Calculated properties

Formula & Space group & Method & Electronic permittivity by r2SCAN \\
\hline
Li3AlP2 & I-42d, No. 122 & r2SCAN & 6.56 \\
LiSi2N3 & Cmc21, No. 36 & r2SCAN & 4.02 \\
Ba2ZrGeO6 & Fm-3m, No. 225 & r2SCAN & 4.47 \\
Lu2CI2 & R-3m & r2SCAN & 7.86 \\
NaH2BS3O12 & P1, No. 1 & r2SCAN & 2.30 \\
Cs2P4O11 & C2 & r2SCAN & 2.24 \\
K2Te (dipotassium telluride) & Fm-3m, No. 225 & r2SCAN & 3.23 \\
TiGe2O6 & P42/mnm, No. 136 & r2SCAN & 4.99 \\
Sn2IF3 & Cmcm, No. 63 & r2SCAN & 4.57 \\
tetragonal BiOI & P4/nmm & r2SCAN & 6.86 \\
SrLa2H8 & I4/mmm, No. 139 & r2SCAN & 6.50 \\
Sr3PbTe4 & Pm-3m & r2SCAN & 8.58 \\
K2BaSrSb2 & P-6m2, No. 187 & r2SCAN & 7.43 \\
CsPbI3 (caesium lead triiodide) & R-3, No. 148 & r2SCAN & 3.95 \\
alpha-pentalithium gallate & - & r2SCAN & 2.86 \\
anti-K2NiF4-type Ba4Sb2O & - & r2SCAN & 8.00 \\
KLiMgTe2 & I-4m2, No. 119 & r2SCAN & 4.48 \\
vacancy-ordered double perovskite cesium hexabromostannate(IV) & Fm-3m, No. 225 & r2SCAN & 3.37 \\
Tl3HgTeO5 & P-1, No. 2 & r2SCAN & 6.61 \\
RbYS2 & R-3m, No. 166 & r2SCAN & 4.44 \\
MgS2O7 & P21 & r2SCAN & 2.26 \\
anti-Ruddlesden–Popper Ca4Bi2O & - & r2SCAN & 8.69 \\
Ba2CaF6 & P-62m & r2SCAN & 2.47 \\
Li2CuN & Pbcm, No. 57 & r2SCAN & 9.13 \\
SrAg2SiS4 & I-42m, No. 121 & r2SCAN & 5.73 \\
CdP4 (cadmium tetraphosphide) & P21/c, No. 14 & r2SCAN & 11.28 \\
Rb2SiBrF5 & I4mm, No. 107 & r2SCAN & 2.20 \\
CuPSe4 & C2/c, No. 15 & r2SCAN & 7.35 \\
Pb7Th3Si6O25 & P3 & r2SCAN & 4.04 \\
NaZnP & P4/nmm & r2SCAN & 7.86 \\
MgZn2BeTe4 & I-4, No. 82 & r2SCAN & 6.82 \\
Na2GeP2S6 & P312, No. 149 & r2SCAN & 5.38 \\